Calculated properties

At the DD-PBE0 level, F at an interstitial site in amorphous In-Ga-Zn oxide (In:Ga:Zn = 5:1:3 at. ratio) (at a site where it rests at charge -1 as a fluoride ion, with F bonded to Ga at 1.99 Å, In at 2.21 Å, Fermi level at the conduction band minimum, against ½F2) (remark: a learned potential made the glass; not checked against measurements; one site in one model) shows a formation energy (charge -1) of -3.14 eV.
At the RPBE//rev-vdW-DF2 level, CNH₂ adsorbate on IrSi(011) with Si termination, indexed with axes b < a < c (remark: the same calculation in rev-vdW-DF2 missed its lab check) shows a formation energy (against CH4(g), NH3(g) and H2(g)) of 2.00 eV.
At the RPBE//rev-vdW-DF2 level, chain-C6 adsorbed on Co/Si-terminated CoSi(100) (chain-C6: a chain of bare carbon atoms) (remark: the same calculation in rev-vdW-DF2 missed its lab check) shows a formation energy (against CH4(g) and H2(g)) of 12.86 eV.
According to r2SCAN, interstitial oxygen in amorphous Ga₂O₃ (at a site where it rests at charge 0 as a peroxide ion, with O bonded to Ga at 1.92 Å, Ga at 2.08 Å, and O bonded to Ga at 1.89 Å, Ga at 2.10 Å, Fermi level at the conduction band minimum, against ½O2) (remark: a learned potential made the glass; not checked against measurements, and a related check on crystals missed; one site in one model) has a formation energy (charge 0) of 1.18 eV.
According to HSE06, near-interface H interstitial in the o-Hf₀.₅Zr₀.₅O₂(100)/a-SiO₂ stack (2.7 Å into the amorphous SiO2 from interface 2, bonded to 1 O at charge +1, bonded to 1 Si + 1 Zr at charge -1, Fermi level at the VBM of orthorhombic Hf0.5Zr0.5O2, against H2 molecules) (remark: one site in one model; its depth differs with its charge; not checked against measurements) has a formation energy (charge +1) of -4.42 eV and a formation energy (charge -1) of 4.61 eV.
At the optB88-vdW//rev-vdW-DF2 level, SiFN(CH₃)₂/MoSi₂(10-11) (hexagonal phase, Si termination) (remark: the same calculation in rev-vdW-DF2 missed its lab check) shows a formation energy (against CH4(g), NH3(g), SiH4(g), HF(g) and H2(g)) of -1.17 eV.
At the RPBE//rev-vdW-DF2 level, cyclic C(CHCH)CHCHCHCHCH adsorbed on the Mo(111) surface (remark: the same calculation in rev-vdW-DF2 missed its lab check) shows a formation energy (against CH4(g) and H2(g)) of 9.24 eV.
At the HSE06 level, a single F-for-O substitution in an amorphous oxide with cation composition In:Ga:Zn = 2:3:1 (at an O site originally bonded to Ga at 1.83 Å, In at 2.01 Å, In at 2.33 Å, Fermi level at the conduction band minimum, against ½F2 and ½O2) (remark: a learned potential made the glass; not checked against measurements; one site in one model; the ion has left its site, so it's more like an interstitial near a neutral vacancy) shows a formation energy (charge -1) of -0.63 eV.
According to r2SCAN, neutral V(N) in tantalum nitride (TaN) (P-6m2) (rich limits set by the pure elements or spontaneous vacancies, ignoring other compounds) (remark: not checked against measurements; may not be converged with the cell's size) has a formation energy (Ta-rich) of 2.52 eV and a formation energy (N-rich) of 5.17 eV.
At the rev-vdW-DF2 level, NH₂ adsorbed on Ru(0001) with an O precoverage of 7.9 nm⁻² (1.02 nm² cell) (remark: this method missed its lab check on clean surfaces) shows a formation energy (against NH3(g) and H2(g)) of -0.45 eV and a change in adsorption energy from the clean surface (positive if weaker) of 0.30 eV.
According to r2SCAN+rVV10//rev-vdW-DF2, C2 adsorbed on Cu(111) (remark: the same calculation in rev-vdW-DF2 missed its lab check) has a formation energy (against CH4(g) and H2(g)) of 4.67 eV.
At the HSE06 level, hydrogen-occupied oxygen vacancy (one H) in a-In-Ga-Zn-O, metal atomic ratio In:Ga:Zn = 3:2:1 (mean over 4 sites with 2 In + 2 Ga around the site, Fermi level at the conduction band minimum, against ½O2 and ½H2) (remark: a learned potential made the glass; not checked against measurements; some of its traps are shallow in r2SCAN, and may ionise in a larger cell) shows a formation energy (charge -1) of 4.75 eV.
At the HSE06 level, N_O in amorphous In-Ga oxide (In:Ga = 1:5) (at an O site originally bonded to Ga at 1.85 Å, Ga at 1.86 Å, In at 2.18 Å, Fermi level at the conduction band minimum, against ½N2 and ½O2) (remark: a learned potential made the glass; not checked against measurements, and a related check on crystals missed; one site in one model) shows a formation energy (charge +1) of 5.12 eV and a formation energy (charge -1) of 3.88 eV.
According to optB88-vdW//rev-vdW-DF2, the carbon adatom on the TiSi (210) facet terminated by Si (axis convention b < c < a) (remark: the same calculation in rev-vdW-DF2 missed its lab check; the surface itself rearranges) has a formation energy (against CH4(g) and H2(g)) of 2.09 eV.
At the r2SCAN+rVV10//rev-vdW-DF2 level, SiCH₃ adsorbed on Ru/Si-terminated CsCl-type RuSi(110) (remark: the same calculation in rev-vdW-DF2 missed its lab check) shows a formation energy (against CH4(g), SiH4(g) and H2(g)) of -0.44 eV.
According to r2SCAN+rVV10//rev-vdW-DF2, CH3CH2CH2 adsorbed on Pt(111) (remark: the same calculation in rev-vdW-DF2 missed its lab check) has a formation energy (against CH4(g) and H2(g)) of 1.28 eV.